Simulation summary

C on Si's site next to interstitial F in diamond cubic Si (space group Fd-3m) (charge -1, atom: C with 4 Si at 1.97 to 2.07 Å and 1 F at 2.46 Å, part of the defect) was studied in HSE06 ΔSCF on r2SCAN geometries (remark: such values missed their lab check; one k-point can split like atoms by about 0.3 eV), where its C 1s core-level binding energy shift relative to substitutional C on the Si site in charge state 0 equals -0.72 eV. Rh(cod)Cp adsorbed on Rh(111) (cod: 1,5-cyclooctadiene) was studied in RPBE//rev-vdW-DF2 (remark: the same calculation in rev-vdW-DF2 missed its lab check), where its formation energy (against Rh(cod)Cp(g)) equals 0.18 eV and its formation energy referenced to solid Rh and gas-phase CH4 and H2 equals 16.02 eV. The band of the O-H stretch of hydrogen-bonded OH bonded to Si (the 2nd highest in wavenumber of 3 such; one mode per cell) at the reacting site before the step O-H* + HfCl4 → O-HfCl3* + HCl on amorphous SiO2 with 4.1 OH/nm² (1.5 nm² cell) was studied in DFT-PBEsol (remark: not checked against measurements; one small patch, and a learned potential made the glass; rough, from few k-points), where its integrated IR absorption intensity per cell, summed over both in-plane polarisations equals 480 km/mol. Within r2SCAN + harmonic transition-state theory, regular Hf-O bond near the a-HfO2/a-InGa3Zn2O8 interface (1.6 Å into the amorphous HfO2 from interface 2, total charge 0, reaction: Hf-O + H2 → Hf-H + H-O) (remark: one path at one site in one model; only H's modes are counted, with one too many at the saddle; no tunnelling; not checked against measurements) is found to have a forward H/D kinetic isotope effect at 125 °C of 1.5, a forward H/D kinetic isotope effect at 400 °C of 1.4, a kinetic isotope effect on the reverse rate constant, kH/kD, at 125 °C of 2.1 and a kinetic isotope effect on the reverse rate constant, kH/kD, at 400 °C of 1.5.